{"compound": "clean Cu(111)", "system": "I atom (bonded to 3 Cu of the surface; one of 2 alike) of reacted BI3 (split into BI (on Cu) and 2 × I (on Cu)), at a coverage of 1.14/nm²", "method": "r²SCAN+rVV10", "remark": "other products may be lower", "min. I-Cu bond length (to surface) [Å]": 2.64, "longest I–Cu(surf) bond length [Å]": 2.70, "vertical position with respect to the top non-H surface atom prior to adsorption [Å]": 2.2}